Computed values

Task: estimate the PBE+U result for GdCo2Pb9 in P6/mmm.
Answer: magnetic moment per atom 0.79 μB per atom

Q: What does PET-MAD-S 1.6+D3(BJ) (machine-learned potential) give for Ga7InSe5Te3 in No. 156 (strained +3.38% in shear between [11-20] and [0001])?
A: The total energy per atom referenced to zero strain is 0.829 meV atom⁻¹ and the shear stress σs is 0.286 GPa.

Q: What does GGA-PBE give for Ga4NP3 in No. 8 ((010) plane strained biaxially by +1.2%)?
A: The calculated band-gap energy is 0.00 eV.

Q: What does GGA-PBE give for CoNi3Si8 in No. 166 ((0001) plane strained biaxially by -0.5%)?
A: The cell parameter a is 3.806 Å, the lattice constant c is 37.61 Å, the calculated density is 4.854 g/cm³, the average nearest-neighbour interatomic distance is 2.318 Å, the minimum first-shell coordination distance d_min of Si is 2.287 Å and the distance from silicon to the furthest atom in its first coordination sphere is 2.686 Å.

Task: estimate the AM05 result for Ca2LaO6Ru in No. 148 (remark: doubtful: the gap is so narrow that the bands may be inverted).
Answer: hole effective mass mh* harmonically averaged over directions 2.582 m0

Task: estimate the GGA-PBEsol result for CGa2O in No. 156.
Answer: calculated band-gap energy 0.00 eV

Q: What does HSE06@PBE give for BaClF in No. 129 (at the lattice parameters of PbFCl)?
A: The calculated direct band gap is 6.491 eV.

Q: What does DFT-LDA give for wurtzite mercury sulfide (wurtzite-type initial configuration)?
A: The Debye temperature from elastic wave velocities is 169.3 K.
In experiments on HgS (phase not stated), the Debye temperature is 152 K (calorimetric, extrapolated to 0 K).

Q: What does GLLB-SC give for Sn2Ge2SeTe3 in Pm?
A: The hole effective mass mh* harmonically averaged over directions is 0.354 m0.

Q: What does GGA-PBEsol give for CdTe4Zn3 in No. 215?
A: The modulus of rigidity (Hill average) is 21.08 GPa, the Hill Young's modulus EH is 55.22 GPa, the elastic modulus C11 is 66.61 GPa, the elastic modulus C12 is 39.40 GPa and the elastic modulus C44 is 28.26 GPa.

Q: What does GGA-PBE give for pyrargyrite (Ag3SbS3) in R3c (at 0.5 GPa)?
A: The cell parameter a is 10.89 Å, the lattice constant c is 9.505 Å, the calculated density is 5.529 g/cm³, the average nearest-neighbour interatomic distance is 2.444 Å, the minimum first-shell coordination distance d_min of S is 2.434 Å and the distance from sulfur to the furthest atom in its first coordination sphere is 2.501 Å.
In the lab, Ag3SbS3 (pyrargyrite, R3c) at ambient pressure shows a = 11.06, c = 8.73 Å and a density of 5.85 g/cm³ (298 K).

Q: What does GGA-PBEsol give for B4CrFe in No. 187 (uniaxial strain ε = +1% along [1-100])?
A: The cell parameter a is 2.792 Å, the lattice constant c is 6.922 Å, the calculated density is 5.409 g/cm³, the average nearest-neighbour interatomic distance is 1.867 Å, the minimum first-shell coordination distance d_min of Cr is 2.120 Å and the distance from chromium to the furthest atom in its first coordination sphere is 2.135 Å.